Computed values

We ran HSE06+D3(BJ)//r2SCAN+rVV10 on one antimony atom adsorbed on a 1T-phase PtSe2 monolayer (adsorption only, no surface reaction) (remark: the same calculation in r2SCAN+rVV10 missed its lab check; the intact adatom is only metastable) and found that its single-atom adsorption strength relative to the gas-phase atom (higher = more strongly bound) is 0.78 eV.

When W diffusion along the coincidence interface of Ru(0001) with Ta-terminated WC-type TaN(0001) (16:13 lattice match, 13.9° rotation, strains of 2.2% and 2.2% in TaN) is calculated with PBEsol (remark: the same calculation in r2SCAN missed its lab check; an idealized interface; metastable, as the host can rebuild around the defect), the diffusion activation energy along [2-1-10], including any defect formation is 4.47 eV, the diffusion activation energy along [01-10], including any defect formation is 4.47 eV, the minimum activation energy over directions, referenced to bulk diffusion is -1.09 eV and the Ea,gb(min) − Ea,bulk + ΔE_seg is -1.22 eV.

When vacancy-assisted Ni migration in NbN in P-6m2, hexagonal (Nb-substitutional, in a pair with V_Nb, rich limits at Δμi = 0 or zero vacancy formation energy, whichever is reached first, without other compounds) is calculated with optB86b-vdW on r2SCAN geometries (remark: the same calculation in r2SCAN missed its lab check; diffusion in real samples may be far faster), the activation energy of diffusion with equilibrium vacancies, Nb-rich is 5.93 eV and the activation energy of diffusion with equilibrium vacancies, N-rich is 3.26 eV.

We ran RPBE-D3//r2SCAN+rVV10 on WF6 adsorbed on hydroxylated α-Al2O3(0001), with 5.1 terminal OH and 5.1 bridging OH per nm² (non-dissociative adsorption, θ = 0.73 nm⁻²) (remark: not checked against measurements; at best metastable, as a reacted form is lower in r2SCAN+rVV10) and found that its E_slab+ads − E_slab − E_ads,free is -0.59 eV.

When the fragmentation of surface-bound SiI3N(C(CH3)(NCH(CH3)2))(CH(CH3)2) into the adsorbates N,N'-diisopropylacetamidinate and SiI3 on the cobalt/silicon-terminated (110) face of CoSi2 (iPr-amd: N,N'-diisopropylacetamidinate) is calculated with harmonic transition-state theory on r2SCAN+rVV10//rev-vdW-DF2 (remark: the same calculation in rev-vdW-DF2 missed its lab check on barriers; a lower, chelated state may have been missed), the log10 k_fwd (s⁻¹) at 200 °C is -0.5, the log10 k_fwd (s⁻¹) at 300 °C is 1.8 and the log10 k_fwd (s⁻¹) at 400 °C is 3.4.

When the band of the O-H stretch of OH bonded to Si (one mode per cell) at the reacting site after the step O-HfCl3* + HCOOH → O-HfCl2(O2CH)* + HCl (earlier: HfCl4 binds at O-H and loses Cl as HCl) on α-cristobalite SiO2(101) with 4.9 single silanols per nm² (1.6 nm² cell) is calculated with r2SCAN+rVV10 (remark: the product may have lower forms), the mean bond length ⟨r⟩ of the stretching bonds is 0.961 Å and the longitudinal Cartesian force constant between the bonded atoms is 50.1 eV/Å².

We ran r2SCAN on HSE06 geometries on Hg on the Ga site in zinc blende GaP (charge 0, spin 1/2, about Cs symmetry, nucleus: Ga with 4 P at 2.34 to 2.37 Å, 2.34 Å from the atom with the most spin, mean of 2 alike) (remark: probably depends on the cell's size; sensitive to the k-mesh) and found that its spin-up minus spin-down electron count in the atom's Voronoi cell is 0.003 electrons.

We ran ωB97M-V/SMD//B3LYP-D4 on the aqueous cleavage of the Si-O bond of SiF3-OSi(OH)3 (a cluster model of SiO2) by H3PO4 (1 further explicit water, etchant at 1 mol/L, associative path) (remark: this method missed its lab check; no saddle was found, so a constrained structure stands in for it) and found that its electronic energy of the first saddle point (Si–O bond formation) measured from the separated reactants is -43.8 kJ mol⁻¹.